Relaxed structures from a DFT study of Ta on Hf's site next to Y on Hf's site in HfZrO4 (Pc)

They can include metastable forms and reference structures, such as a clean host or a free molecule. Learned potentials proposed many of the starting structures, and made any amorphous part.

A periodic cell (Hf22O96TaYZr24), relaxed in HSE06:
144
Lattice="-5.2703 -10.0914 5.0721 -5.2277 5.0457 -10.1443 5.2845 -5.0457 -10.1443" pbc="T T T"
Zr -0.107 -1.19 -17.745
O -1.367 0.185 -16.472
O -1.361 -4.857 -16.45
O -0.676 -2.183 -15.923
Hf -2.409 -6.225 -15.202
Hf 0.216 -3.871 -15.207
Hf -2.412 -1.171 -15.212
O -3.782 -5.235 -13.908
O -1.165 -4.855 -13.933
O -3.795 -0.178 -13.942
O -1.171 0.191 -13.947
O -4.532 -7.921 -13.404
O -1.896 -7.221 -13.39
O -4.499 -2.864 -13.405
O 0.736 -2.867 -13.402
O -1.898 -2.167 -13.394
Zr -2.756 -8.913 -12.679
Zr -5.389 -6.238 -12.678
Zr -0.12 -6.233 -12.679
Zr -2.739 -3.857 -12.673
Zr 2.508 -3.862 -12.671
Zr -0.122 -1.178 -12.678
Zr -2.744 1.194 -12.673
O -4.016 -10.267 -11.404
O -1.409 -9.908 -11.403
O -4.069 -5.175 -11.365
O 1.241 -5.231 -11.402
O -1.397 -4.874 -11.4
O 3.87 -4.864 -11.397
O -3.976 -0.229 -11.397
O -1.37 0.187 -11.407
O -3.336 -7.877 -10.88
O -5.956 -7.238 -10.873
O -0.689 -7.23 -10.863
O 1.933 -2.856 -10.861
O -5.844 -2.341 -10.874
O -0.704 -2.196 -10.87
O -3.319 2.178 -10.871
O -3.315 -2.922 -10.793
Ta -5.037 -3.876 -10.152
Hf -2.43 -11.268 -10.141
Hf -5.06 -8.918 -10.148
Hf 0.192 -8.909 -10.128
Hf -2.411 -6.234 -10.13
Hf 2.829 -6.225 -10.128
Hf 0.203 -3.872 -10.141
Hf -2.422 -1.17 -10.137
Hf -5.062 1.153 -10.141
O -3.82 -10.272 -8.882
O -1.209 -9.896 -8.877
O -3.808 -5.214 -8.897
O 1.454 -5.212 -8.875
O -1.175 -4.863 -8.877
O 4.078 -4.863 -8.867
O -6.368 -4.826 -8.928
O -3.804 -0.187 -8.871
O -1.185 0.174 -8.886
O -6.403 0.216 -8.818
O -4.559 -2.895 -8.436
O -1.903 -12.265 -8.332
O -4.535 -7.909 -8.344
O 0.725 -7.868 -8.335
O -7.164 -7.19 -8.331
O -1.913 -7.214 -8.335
O 3.346 -7.21 -8.316
O 0.716 -2.874 -8.331
O -1.92 -2.178 -8.332
O -4.525 2.185 -8.336
O -7.125 -2.19 -8.16
Zr -0.138 -11.254 -7.604
Zr -2.769 -8.914 -7.607
Zr 2.49 -8.905 -7.587
Zr -5.384 -6.228 -7.603
Zr -0.132 -6.219 -7.595
Zr -8.036 -3.854 -7.574
Zr -2.757 -3.868 -7.612
Zr 2.493 -3.864 -7.598
Zr -5.398 -1.179 -7.579
Zr -0.143 -1.19 -7.612
Zr -2.771 1.187 -7.603
O -4.017 -10.278 -6.341
O 1.238 -10.284 -6.291
O -1.391 -9.901 -6.332
O -9.286 -5.234 -6.328
O -4.018 -5.228 -6.343
O 1.235 -5.229 -6.326
O -6.646 -4.862 -6.346
O -1.402 -4.859 -6.337
O -4.015 -0.175 -6.323
O -1.388 0.183 -6.333
O -0.707 -12.286 -5.795
O -3.333 -7.904 -5.802
O 1.926 -7.901 -5.78
O -5.964 -7.235 -5.809
O -0.7 -7.234 -5.784
O -8.593 -2.871 -5.766
O 1.934 -2.873 -5.775
O -3.35 -2.838 -5.845
O -0.715 -2.196 -5.796
O -3.338 2.194 -5.796
O -5.935 -2.167 -5.728
Hf 0.178 -13.967 -5.061
Hf -2.437 -11.266 -5.075
Hf -5.069 -8.917 -5.078
Hf 0.194 -8.914 -5.052
Hf -7.698 -6.225 -5.073
Hf -2.438 -6.225 -5.069
Hf -5.058 -3.869 -5.059
Hf 0.186 -3.863 -5.071
Hf -2.442 -1.176 -5.067
O -3.831 -10.276 -3.821
O -1.185 -9.924 -3.807
O -9.075 -5.229 -3.806
O -3.807 -5.222 -3.812
O -6.447 -4.867 -3.811
O -1.188 -4.874 -3.829
O -3.817 -0.176 -3.801
O -1.19 0.171 -3.795
O -1.928 -12.261 -3.258
O -4.55 -7.906 -3.298
O -7.178 -7.226 -3.275
O -4.533 -2.862 -3.271
O 0.71 -2.871 -3.261
O -1.92 -2.19 -3.268
O -1.907 -7.222 -3.248
Zr -0.135 -6.204 -2.56
Zr -2.797 -8.915 -2.541
Zr -5.411 -6.227 -2.529
Zr -2.769 -3.876 -2.508
Zr -0.158 -1.191 -2.521
O -4.029 -10.356 -1.272
O -4.1 -5.166 -1.294
O -1.321 -4.845 -1.298
O -1.377 -9.894 -1.246
O -3.394 -8.021 -0.803
O -5.977 -7.235 -0.724
O -3.334 -2.86 -0.706
O -0.713 -2.183 -0.704
Hf -2.458 -11.266 -0.008
Hf -5.076 -8.938 -0.014
Y -2.507 -6.253 0.04
O -3.821 -10.264 1.265
O -3.913 -5.157 1.336
O -4.536 -7.878 1.766

A periodic cell (Hf22O96TaYZr24, charge -1, net moment 1 μB), relaxed in HSE06:
144
Lattice="-5.2703 -10.0914 5.0721 -5.2277 5.0457 -10.1443 5.2845 -5.0457 -10.1443" pbc="T T T"
Zr -0.119 -1.19 -17.742
O -1.349 -4.842 -16.47
O -1.39 0.159 -16.469
O -0.696 -2.245 -15.939
Hf -2.399 -6.21 -15.211
Ta 0.244 -3.908 -15.231
Hf -2.411 -1.192 -15.207
O -3.804 -0.187 -13.954
O -1.189 0.192 -13.951
O -3.791 -5.223 -13.947
O -1.172 -4.826 -13.943
O 0.754 -2.843 -13.489
O -4.514 -7.909 -13.399
O -1.892 -7.211 -13.402
O -4.521 -2.869 -13.402
O -1.896 -2.159 -13.388
Zr -2.744 -8.916 -12.661
Zr -5.378 -6.229 -12.677
Zr -0.133 -6.223 -12.678
Zr -2.748 -3.86 -12.673
Zr 2.498 -3.869 -12.671
Zr -0.118 -1.17 -12.685
Zr -2.755 1.182 -12.683
O -4.071 -10.222 -11.438
O -1.303 -9.835 -11.443
O -4.006 -5.231 -11.403
O 1.248 -5.229 -11.411
O -1.381 -4.856 -11.399
O 3.88 -4.853 -11.401
O -3.999 -0.186 -11.41
O -1.374 0.189 -11.411
O -5.952 -7.232 -10.869
O -3.315 -2.858 -10.858
O 1.932 -2.865 -10.856
O -5.933 -2.178 -10.858
O -0.684 -2.19 -10.866
O -3.32 2.187 -10.877
O -3.309 -7.902 -10.85
O -0.675 -7.205 -10.841
Hf -5.054 1.178 -10.15
Y -2.467 -11.297 -10.117
Hf -5.064 -8.907 -10.13
Hf 0.192 -8.928 -10.144
Hf -2.423 -6.221 -10.132
Hf 2.829 -6.222 -10.146
Hf -5.051 -3.87 -10.141
Hf 0.2 -3.873 -10.136
Hf -2.417 -1.174 -10.149
O -3.803 -5.21 -8.877
O 1.453 -5.225 -8.882
O -6.438 -4.859 -8.879
O -1.176 -4.861 -8.87
O 4.08 -4.864 -8.87
O -3.814 -0.186 -8.888
O -6.434 0.183 -8.878
O -1.172 0.169 -8.888
O -3.885 -10.202 -8.814
O -1.15 -9.869 -8.822
O 3.343 -7.223 -8.35
O -4.535 2.194 -8.374
O -4.532 -7.866 -8.34
O 0.73 -7.903 -8.329
O -7.169 -7.219 -8.337
O -1.913 -7.207 -8.319
O -4.538 -2.872 -8.327
O 0.716 -2.878 -8.328
O -7.167 -2.172 -8.329
O -1.91 -2.177 -8.338
O -1.868 -12.283 -8.165
Zr -0.136 -11.27 -7.581
Zr -2.766 -8.907 -7.595
Zr 2.492 -8.904 -7.605
Zr -5.399 -6.217 -7.599
Zr -0.138 -6.234 -7.601
Zr -8.029 -3.859 -7.602
Zr -2.764 -3.862 -7.598
Zr 2.489 -3.869 -7.596
Zr -5.399 -1.187 -7.605
Zr -0.135 -1.182 -7.605
Zr -2.783 1.162 -7.608
O -4.017 -10.283 -6.307
O 1.251 -10.271 -6.324
O -1.391 -9.897 -6.304
O -9.281 -5.226 -6.331
O -4.026 -5.235 -6.329
O 1.225 -5.231 -6.334
O -6.658 -4.861 -6.335
O -1.398 -4.865 -6.328
O -4.009 -0.267 -6.336
O -1.385 0.154 -6.349
O -3.331 -7.901 -5.788
O 1.911 -7.903 -5.79
O -5.962 -7.235 -5.79
O -0.705 -7.231 -5.782
O -3.323 -2.883 -5.776
O 1.923 -2.862 -5.783
O -8.585 -2.849 -5.793
O -5.968 -2.197 -5.794
O -0.707 -2.2 -5.795
O -3.377 2.014 -5.818
O -0.673 -12.25 -5.717
Hf 0.197 -13.956 -5.054
Hf -2.438 -11.272 -5.064
Hf -5.063 -8.914 -5.063
Hf 0.185 -8.92 -5.065
Hf -7.7 -6.223 -5.066
Hf -2.443 -6.219 -5.065
Hf -5.073 -3.874 -5.066
Hf 0.184 -3.877 -5.071
Hf -2.441 -1.182 -5.08
O -3.817 -10.278 -3.793
O -1.194 -9.906 -3.79
O -9.071 -5.222 -3.808
O -3.82 -5.221 -3.803
O -6.455 -4.876 -3.824
O -1.197 -4.861 -3.803
O -3.853 -0.182 -3.828
O -1.204 0.184 -3.814
O -4.532 -7.914 -3.276
O -7.186 -7.227 -3.257
O -1.918 -7.217 -3.256
O -4.558 -2.87 -3.258
O 0.697 -2.872 -3.262
O -1.932 -2.165 -3.256
O -1.932 -12.266 -3.243
Zr -2.775 -8.909 -2.528
Zr -5.412 -6.228 -2.523
Zr -0.15 -6.225 -2.531
Zr -2.783 -3.861 -2.528
Zr -0.154 -1.176 -2.533
O -4.027 -10.285 -1.258
O -1.398 -9.904 -1.256
O -4.007 -5.247 -1.255
O -1.399 -4.856 -1.262
O -5.916 -7.289 -0.786
O -3.309 -7.925 -0.707
O -3.348 -2.857 -0.724
O -0.723 -2.186 -0.731
Hf -2.453 -11.264 0.002
Hf -5.074 -8.92 -0.004
Hf -2.453 -6.218 0.002
O -3.835 -10.282 1.274
O -3.827 -5.22 1.269
O -4.556 -7.912 1.801

A periodic cell (Hf22O96TaYZr24), relaxed in DD-r2SCAN (20.5% exact exchange):
144
Lattice="-5.2573 -10.0683 5.0593 -5.2122 5.0342 -10.1186 5.2723 -5.0342 -10.1186" pbc="T T T"
Zr -0.102 -1.184 -17.701
O -1.345 -4.841 -16.408
O -1.352 0.188 -16.43
O -0.668 -2.173 -15.868
Hf -2.4 -6.209 -15.166
Hf 0.218 -3.863 -15.168
Hf -2.403 -1.166 -15.174
O -3.777 -5.231 -13.877
O -1.168 -4.836 -13.901
O -3.791 -0.185 -13.911
O -1.173 0.199 -13.915
O -4.526 -7.914 -13.358
O -4.493 -2.869 -13.361
O 0.728 -2.871 -13.356
O -1.896 -7.193 -13.345
O -1.899 -2.15 -13.349
Zr -2.745 -8.894 -12.647
Zr -5.37 -6.222 -12.646
Zr -0.117 -6.217 -12.648
Zr 2.505 -3.854 -12.639
Zr -2.729 -3.849 -12.642
Zr -0.118 -1.173 -12.646
Zr -2.735 1.189 -12.642
O -3.995 -10.247 -11.375
O -1.395 -9.881 -11.373
O 1.249 -5.222 -11.373
O -1.382 -4.858 -11.371
O 3.87 -4.849 -11.368
O -3.955 -0.231 -11.369
O -1.356 0.191 -11.378
O -4.046 -5.167 -11.336
O -3.322 -7.863 -10.839
O -5.935 -7.216 -10.831
O -0.683 -7.208 -10.823
O -3.302 -2.919 -10.752
O 1.934 -2.853 -10.82
O -5.822 -2.33 -10.835
O -0.697 -2.187 -10.829
O -3.304 2.169 -10.83
Hf -2.421 -11.24 -10.115
Hf -5.045 -8.899 -10.122
Hf 0.192 -8.89 -10.102
Hf -2.404 -6.216 -10.106
Hf 2.823 -6.208 -10.103
Ta -5.023 -3.871 -10.126
Hf 0.204 -3.866 -10.117
Hf -2.415 -1.165 -10.112
Hf -5.046 1.15 -10.114
O -3.815 -10.255 -8.862
O -1.212 -9.866 -8.856
O -3.806 -5.209 -8.878
O 1.443 -5.208 -8.856
O -6.361 -4.806 -8.906
O -1.179 -4.843 -8.858
O -3.799 -0.193 -8.851
O -1.188 0.182 -8.866
O 4.06 -4.843 -8.848
O -6.39 0.224 -8.799
O -4.553 -2.898 -8.404
O -1.905 -12.226 -8.3
O -4.53 -7.902 -8.312
O 0.716 -7.861 -8.302
O -7.152 -7.162 -8.299
O -1.916 -7.185 -8.303
O 3.33 -7.182 -8.284
O 0.708 -2.879 -8.299
O -1.922 -2.161 -8.3
O -4.517 2.17 -8.303
O -7.113 -2.172 -8.125
Zr -0.136 -11.227 -7.585
Zr -2.759 -8.893 -7.588
Zr 2.486 -8.886 -7.569
Zr -5.368 -6.213 -7.583
Zr -0.13 -6.202 -7.577
Zr -2.749 -3.86 -7.594
Zr 2.489 -3.857 -7.58
Zr -8.012 -3.848 -7.557
Zr -5.378 -1.174 -7.559
Zr -0.14 -1.186 -7.594
Zr -2.76 1.183 -7.584
O -3.997 -10.258 -6.324
O 1.244 -10.263 -6.276
O -1.378 -9.874 -6.315
O -9.251 -5.225 -6.312
O -3.998 -5.219 -6.327
O 1.241 -5.221 -6.311
O -6.618 -4.846 -6.328
O -1.389 -4.843 -6.321
O -3.995 -0.177 -6.306
O -1.375 0.185 -6.317
O -0.7 -12.253 -5.766
O -3.32 -7.889 -5.774
O 1.926 -7.888 -5.751
O -5.943 -7.213 -5.78
O -0.694 -7.213 -5.755
O -3.337 -2.835 -5.817
O -0.708 -2.187 -5.767
O -3.324 2.185 -5.768
O -8.565 -2.869 -5.737
O 1.934 -2.871 -5.746
O -5.914 -2.157 -5.699
Hf -2.43 -11.238 -5.062
Hf -5.055 -8.899 -5.065
Hf -7.677 -6.208 -5.06
Hf -2.432 -6.208 -5.056
Hf 0.186 -3.857 -5.059
Hf -2.435 -1.171 -5.054
Hf 0.179 -13.938 -5.049
Hf 0.194 -8.895 -5.04
Hf -5.045 -3.862 -5.046
O -3.828 -10.261 -3.814
O -1.188 -9.894 -3.799
O -9.059 -5.225 -3.799
O -3.805 -5.218 -3.806
O -1.193 -4.855 -3.822
O -6.437 -4.847 -3.803
O -3.814 -0.182 -3.794
O -1.194 0.179 -3.788
O -4.546 -7.9 -3.278
O -7.166 -7.197 -3.256
O -4.528 -2.866 -3.252
O -1.931 -12.221 -3.238
O -1.91 -7.194 -3.229
O 0.7 -2.876 -3.241
O -1.922 -2.173 -3.249
Zr -0.134 -6.189 -2.553
Zr -2.788 -8.897 -2.535
Zr -5.395 -6.211 -2.524
Zr -2.761 -3.868 -2.503
Zr -0.155 -1.187 -2.516
O -4.009 -10.338 -1.27
O -4.083 -5.156 -1.292
O -1.308 -4.827 -1.294
O -1.362 -9.867 -1.241
O -3.379 -8.012 -0.787
O -5.957 -7.214 -0.708
O -3.322 -2.857 -0.691
O -0.707 -2.172 -0.688
Hf -2.452 -11.239 -0.008
Hf -5.063 -8.92 -0.014
Y -2.499 -6.237 0.038
O -3.82 -10.25 1.259
O -3.91 -5.151 1.329
O -4.532 -7.871 1.771

A periodic cell (Hf22O96TaYZr24, charge -1, net moment 1 μB), relaxed in DD-r2SCAN (20.5% exact exchange):
144
Lattice="-5.2573 -10.0683 5.0593 -5.2122 5.0342 -10.1186 5.2723 -5.0342 -10.1186" pbc="T T T"
Zr -0.115 -1.186 -17.701
O -1.339 -4.833 -16.43
O -1.376 0.162 -16.427
O -0.691 -2.236 -15.886
Hf -2.394 -6.196 -15.173
Ta 0.244 -3.902 -15.191
Hf -2.404 -1.186 -15.169
O -3.788 -5.219 -13.914
O -1.174 -4.813 -13.915
O -3.8 -0.194 -13.921
O -1.192 0.199 -13.918
O -4.508 -7.903 -13.356
O -1.895 -7.184 -13.356
O -4.515 -2.874 -13.357
O 0.752 -2.842 -13.443
O -1.897 -2.146 -13.345
Zr -0.116 -1.165 -12.653
Zr -2.745 1.178 -12.652
Zr -2.735 -8.898 -12.63
Zr -5.361 -6.213 -12.647
Zr -0.129 -6.21 -12.645
Zr -2.739 -3.853 -12.642
Zr 2.494 -3.861 -12.64
O -4.054 -10.202 -11.41
O -1.29 -9.808 -11.415
O -3.985 -5.224 -11.374
O 1.254 -5.221 -11.383
O -1.368 -4.842 -11.372
O 3.88 -4.838 -11.372
O -3.979 -0.19 -11.382
O -1.362 0.193 -11.381
O -3.296 -7.889 -10.809
O -5.932 -7.211 -10.83
O -0.668 -7.184 -10.799
O -3.301 -2.856 -10.818
O 1.932 -2.864 -10.812
O -5.912 -2.169 -10.817
O -0.678 -2.182 -10.826
O -3.306 2.178 -10.837
Y -2.46 -11.271 -10.092
Hf -5.05 -8.889 -10.105
Hf 0.193 -8.909 -10.118
Hf -2.417 -6.205 -10.107
Hf 2.822 -6.205 -10.121
Hf -5.037 -3.864 -10.116
Hf 0.2 -3.867 -10.11
Hf -2.411 -1.169 -10.124
Hf -5.039 1.172 -10.125
O -3.801 -5.206 -8.858
O 1.442 -5.221 -8.862
O -6.428 -4.841 -8.861
O -1.181 -4.842 -8.852
O 4.061 -4.845 -8.852
O -3.811 -0.194 -8.87
O -6.424 0.191 -8.86
O -1.176 0.176 -8.868
O -3.881 -10.183 -8.796
O -1.152 -9.839 -8.803
O -4.528 -7.859 -8.307
O 0.722 -7.896 -8.297
O -7.157 -7.191 -8.306
O -1.916 -7.179 -8.288
O 3.327 -7.195 -8.319
O -4.534 -2.877 -8.294
O 0.706 -2.884 -8.295
O -7.156 -2.157 -8.298
O -1.913 -2.161 -8.306
O -4.529 2.177 -8.342
O -1.871 -12.242 -8.129
Zr -0.132 -11.242 -7.563
Zr -2.757 -8.888 -7.577
Zr 2.488 -8.886 -7.586
Zr -5.383 -6.201 -7.581
Zr -0.136 -6.218 -7.584
Zr -8.005 -3.853 -7.585
Zr -2.755 -3.855 -7.579
Zr 2.484 -3.861 -7.578
Zr -5.384 -1.183 -7.587
Zr -0.133 -1.179 -7.587
Zr -2.774 1.157 -7.588
O -3.998 -10.263 -6.292
O 1.255 -10.251 -6.308
O -1.379 -9.87 -6.288
O -9.247 -5.22 -6.316
O -4.006 -5.228 -6.314
O 1.231 -5.224 -6.318
O -1.385 -4.85 -6.312
O -6.632 -4.846 -6.319
O -3.989 -0.276 -6.323
O -1.371 0.157 -6.332
O -3.319 -7.887 -5.76
O 1.91 -7.89 -5.762
O -5.943 -7.214 -5.762
O -0.7 -7.21 -5.754
O 1.922 -2.86 -5.755
O -8.559 -2.849 -5.767
O -5.949 -2.189 -5.765
O -0.7 -2.192 -5.767
O -3.358 1.998 -5.789
O -0.667 -12.217 -5.688
O -3.309 -2.883 -5.746
Hf -2.431 -11.244 -5.053
Hf -5.05 -8.896 -5.051
Hf 0.184 -8.901 -5.052
Hf -7.68 -6.207 -5.054
Hf -2.437 -6.203 -5.053
Hf -5.06 -3.868 -5.054
Hf 0.184 -3.872 -5.059
Hf -2.434 -1.178 -5.067
Hf 0.196 -13.927 -5.043
O -3.815 -10.263 -3.788
O -1.2 -9.876 -3.785
O -9.057 -5.22 -3.802
O -3.819 -5.218 -3.796
O -6.447 -4.857 -3.817
O -1.202 -4.842 -3.797
O -3.849 -0.189 -3.822
O -1.208 0.192 -3.807
O -4.528 -7.907 -3.257
O -1.935 -12.226 -3.224
O -7.176 -7.2 -3.237
O -1.921 -7.19 -3.238
O -4.554 -2.875 -3.239
O 0.687 -2.878 -3.243
O -1.935 -2.149 -3.236
Zr -2.767 -8.891 -2.523
Zr -5.397 -6.213 -2.518
Zr -0.15 -6.21 -2.526
Zr -2.775 -3.854 -2.523
Zr -0.153 -1.172 -2.527
O -4.008 -10.266 -1.256
O -1.386 -9.878 -1.253
O -3.989 -5.239 -1.252
O -1.387 -4.842 -1.259
O -5.893 -7.268 -0.771
O -3.296 -7.913 -0.691
O -3.336 -2.855 -0.71
O -0.717 -2.176 -0.715
Hf -2.447 -11.237 0.001
Hf -5.062 -8.904 -0.005
Hf -2.448 -6.203 0.002
O -3.833 -10.267 1.267
O -3.825 -5.216 1.263
O -4.553 -7.906 1.807

A periodic cell (Hf22O96TaYZr24), relaxed in r2SCAN:
144
Lattice="-5.2808 -10.1022 5.078 -5.2348 5.0511 -10.1561 5.2962 -5.0511 -10.1561" pbc="T T T"
Zr -0.101 -1.188 -17.769
O -1.354 -4.857 -16.465
O -1.361 0.19 -16.488
O -0.67 -2.183 -15.925
Hf -2.409 -6.23 -15.224
Hf 0.221 -3.876 -15.227
Hf -2.411 -1.17 -15.233
O -1.167 -4.85 -13.952
O -3.802 -0.188 -13.963
O -1.173 0.202 -13.967
O -3.788 -5.251 -13.927
O -4.549 -7.944 -13.408
O -1.908 -7.215 -13.395
O -4.516 -2.88 -13.411
O 0.728 -2.883 -13.406
O -1.91 -2.155 -13.399
Zr -2.755 -8.924 -12.697
Zr -5.393 -6.244 -12.695
Zr -0.115 -6.238 -12.698
Zr -2.739 -3.862 -12.69
Zr 2.518 -3.868 -12.689
Zr -0.117 -1.177 -12.696
Zr -2.745 1.194 -12.691
O -4.015 -10.283 -11.414
O -1.404 -9.914 -11.411
O -4.066 -5.186 -11.375
O 1.252 -5.241 -11.412
O -1.39 -4.873 -11.41
O 3.885 -4.864 -11.407
O -3.974 -0.233 -11.408
O -1.365 0.192 -11.417
O -3.337 -7.887 -10.877
O -5.961 -7.244 -10.869
O -0.685 -7.235 -10.861
O 1.943 -2.86 -10.858
O -5.85 -2.337 -10.877
O -0.699 -2.196 -10.867
O -3.318 2.179 -10.868
O -3.315 -2.925 -10.791
Hf -2.43 -11.278 -10.155
Hf -5.066 -8.929 -10.162
Ta -5.045 -3.882 -10.164
Hf 0.207 -3.879 -10.157
Hf -2.423 -1.169 -10.152
Hf -5.066 1.154 -10.156
Hf 0.194 -8.919 -10.142
Hf -2.413 -6.238 -10.146
Hf 2.838 -6.229 -10.143
O -3.827 -10.292 -8.895
O -1.212 -9.897 -8.889
O -3.817 -5.231 -8.908
O 1.455 -5.228 -8.888
O -1.179 -4.857 -8.89
O 4.084 -4.857 -8.88
O -6.387 -4.821 -8.937
O -3.811 -0.196 -8.884
O -1.189 0.185 -8.899
O -6.412 0.226 -8.832
O -4.575 -2.908 -8.433
O -1.916 -12.265 -8.331
O -4.554 -7.932 -8.342
O 0.715 -7.89 -8.333
O -7.187 -7.184 -8.33
O -1.928 -7.207 -8.335
O 3.342 -7.204 -8.315
O 0.708 -2.891 -8.33
O -1.934 -2.166 -8.331
O -4.541 2.175 -8.335
O -7.147 -2.178 -8.155
Zr -0.135 -11.265 -7.615
Zr -2.769 -8.924 -7.619
Zr 2.498 -8.915 -7.598
Zr -5.39 -6.234 -7.614
Zr -0.129 -6.222 -7.608
Zr -8.047 -3.862 -7.587
Zr -2.759 -3.873 -7.624
Zr 2.502 -3.87 -7.611
Zr -5.401 -1.178 -7.589
Zr -0.14 -1.19 -7.626
Zr -2.772 1.187 -7.615
O -4.017 -10.294 -6.345
O 1.246 -10.299 -6.295
O -1.387 -9.907 -6.335
O -9.295 -5.243 -6.332
O -4.018 -5.237 -6.346
O 1.244 -5.239 -6.331
O -6.65 -4.862 -6.348
O -1.398 -4.86 -6.341
O -4.015 -0.178 -6.326
O -1.384 0.187 -6.337
O -0.703 -12.297 -5.785
O -3.335 -7.913 -5.793
O 1.934 -7.911 -5.771
O -5.969 -7.24 -5.799
O -0.697 -7.24 -5.774
O -8.603 -2.876 -5.757
O 1.943 -2.879 -5.765
O -3.351 -2.842 -5.835
O -0.712 -2.197 -5.786
O -3.339 2.195 -5.787
O -5.941 -2.168 -5.718
Hf 0.181 -13.984 -5.07
Hf -2.439 -11.276 -5.083
Hf -5.076 -8.929 -5.087
Hf 0.196 -8.925 -5.061
Hf -7.709 -6.229 -5.081
Hf -2.441 -6.229 -5.078
Hf -5.066 -3.875 -5.067
Hf 0.188 -3.869 -5.081
Hf -2.444 -1.175 -5.076
O -3.841 -10.298 -3.829
O -1.189 -9.925 -3.813
O -9.094 -5.245 -3.813
O -3.817 -5.239 -3.819
O -6.461 -4.861 -3.816
O -1.194 -4.868 -3.837
O -3.826 -0.186 -3.808
O -1.195 0.182 -3.801
O -1.943 -12.26 -3.25
O -4.57 -7.929 -3.291
O -7.202 -7.219 -3.268
O -4.552 -2.878 -3.264
O 0.699 -2.889 -3.254
O -1.935 -2.178 -3.261
O -1.923 -7.215 -3.241
Zr -0.133 -6.208 -2.568
Zr -2.799 -8.927 -2.548
Zr -5.418 -6.232 -2.536
Zr -2.772 -3.881 -2.515
Zr -0.155 -1.19 -2.528
O -4.031 -10.375 -1.272
O -4.105 -5.173 -1.293
O -1.315 -4.84 -1.297
O -1.374 -9.902 -1.245
O -3.394 -8.038 -0.789
O -5.983 -7.241 -0.709
O -3.337 -2.865 -0.691
O -0.709 -2.181 -0.688
Hf -2.462 -11.278 -0.011
Hf -5.085 -8.951 -0.018
Y -2.509 -6.256 0.035
O -3.834 -10.287 1.263
O -3.923 -5.17 1.335
O -4.556 -7.9 1.777
